According to PBEsol ΔSCF on r²SCAN+rVV10 geometries, a surface Cl atom (bonded to Ti of the adsorbate; 2.8 Å above the adsorbate-free surface's top heavy atom) beside reacted TiI4 (split into ClI3Ti (with Cl from the slab, with no bond to the surface) and I (on Si)) on chlorine-passivated Si(100)-2×1 surface with a single Cl on every dimer atom (coverage 0.85 × 10¹⁴ cm⁻²) (remark: its lab check passed, but had no case like this; other products may be lower) has a Cl 2p3/2 BE (vs. E_vac of the adsorbate-free surface, one-point calibration to experiment) of 204.52 eV.
At the RPBE//rev-vdW-DF2 level, the elementary step CH3C(O)CHC(CH2)O* + * → CH2C(O)CHC(CH2)O* + H* on Rh(100) (remark: not checked against measurements) shows a surface reaction energy ΔE, each adsorbate in its own cell of -0.29 eV.